{"compound": "Ca4Ga2Sn5", "space_group": "P2/m", "method": "DFT-r2SCAN", "ρλ product along the least favorable axis [×10⁻¹⁶ Ω m²]": 35.5}
{"compound": "Rh2BaP4", "space_group": "I4/mmm", "method": "DFT-r2SCAN", "ρλ product along the least favorable axis [×10⁻¹⁶ Ω m²]": 25.6}
{"compound": "CoNiAl2", "space_group": "P4/mmm", "method": "DFT-r2SCAN", "ρλ product along the least favorable axis [×10⁻¹⁶ Ω m²]": 11.9, "spin polarization of the current [%]": 44}
{"compound": "Ba2Ag4GeSb3", "space_group": "P-4m2", "method": "r2SCAN+rVV10", "ρλ product along the least favorable axis [×10⁻¹⁶ Ω m²]": 51.4}
{"compound": "Ga2Cu2MgCa", "space_group": "P-3m1", "method": "DFT-r2SCAN", "ρλ product along the least favorable axis [×10⁻¹⁶ Ω m²]": 34.9}
{"compound": "Zn3MgBa2Ge4", "space_group": "P-4m2", "method": "DFT-r2SCAN", "ρλ product along the least favorable axis [×10⁻¹⁶ Ω m²]": 146}
{"compound": "In2Ag13", "space_group": "P-1", "method": "DFT-r2SCAN", "ρλ product along the least favorable axis [×10⁻¹⁶ Ω m²]": 12.9}
{"compound": "Al2Mg2Ba", "space_group": "I4/mmm", "method": "DFT-r2SCAN", "ρλ product along the least favorable axis [×10⁻¹⁶ Ω m²]": 19.4}
{"compound": "Al2Sr3Si4", "space_group": "C2/m", "method": "DFT-r2SCAN", "ρλ product along the least favorable axis [×10⁻¹⁶ Ω m²]": 45.9}
{"compound": "Sn6ScCa", "space_group": "P4/mmm", "method": "DFT-r2SCAN", "ρλ product along the least favorable axis [×10⁻¹⁶ Ω m²]": 14.8}
{"compound": "CuRh4Nb5", "space_group": "P4/mmm", "method": "DFT-r2SCAN", "ρλ product along the least favorable axis [×10⁻¹⁶ Ω m²]": 11.9}
{"compound": "TiCaAs2", "space_group": "R-3m", "method": "DFT-r2SCAN", "ρλ product along the least favorable axis [×10⁻¹⁶ Ω m²]": 54.0}
{"compound": "Lu2Cs2Sb2S", "space_group": "I4/mmm", "method": "r2SCAN+rVV10", "ρλ product along the least favorable axis [×10⁻¹⁶ Ω m²]": 238}
{"compound": "ZnPtBa", "space_group": "Pnma", "method": "DFT-r2SCAN", "ρλ product along the least favorable axis [×10⁻¹⁶ Ω m²]": 32.9}
{"compound": "GaV", "space_group": "P4/mmm", "method": "DFT-r2SCAN", "ρλ product along the least favorable axis [×10⁻¹⁶ Ω m²]": 14.5}
{"compound": "In4Au3Sr8N5", "space_group": "Immm", "method": "DFT-r2SCAN", "ρλ product along the least favorable axis [×10⁻¹⁶ Ω m²]": 504}
{"compound": "Au6AgSb", "space_group": "Fmmm", "method": "DFT-r2SCAN", "ρλ product along the least favorable axis [×10⁻¹⁶ Ω m²]": 17.3}
{"compound": "Sc3P", "space_group": "Cmcm", "method": "DFT-r2SCAN", "ρλ product along the least favorable axis [×10⁻¹⁶ Ω m²]": 78.0}
{"compound": "Rh2Zr2Mg", "space_group": "Immm", "method": "DFT-r2SCAN", "ρλ product along the least favorable axis [×10⁻¹⁶ Ω m²]": 16.0}
{"compound": "Cu3Se2Cl2", "space_group": "P2/m", "method": "DFT-r2SCAN", "ρλ product along the least favorable axis [×10⁻¹⁶ Ω m²]": 72.6, "spin polarization of the current [%]": -24}
{"compound": "Bi2SnPt3", "space_group": "Cmcm", "method": "DFT-r2SCAN", "ρλ product along the least favorable axis [×10⁻¹⁶ Ω m²]": 16.1}
{"compound": "La2Cu2Zn3", "space_group": "C2/m", "method": "DFT-r2SCAN", "ρλ product along the least favorable axis [×10⁻¹⁶ Ω m²]": 22.5}
{"compound": "Sn3Ca5O", "space_group": "I4/mcm", "method": "DFT-r2SCAN", "ρλ product along the least favorable axis [×10⁻¹⁶ Ω m²]": 57.6, "spin polarization of the current [%]": -15}
{"compound": "CuNiSb4", "space_group": "P21/c", "method": "DFT-r2SCAN", "ρλ product along the least favorable axis [×10⁻¹⁶ Ω m²]": 15.6}